Formula	Symmetry	System	Theory	Calculated energy band gap [eV]	experimental value
germanium(IV) selenide (GeSe2)	I-42d, no. 122	+2.4% biaxial strain in the (001) plane	DFT (PBEsol)	1.40	unstrained GeSe2 (amorphous, glass): optical gap 2.24 eV (approximate)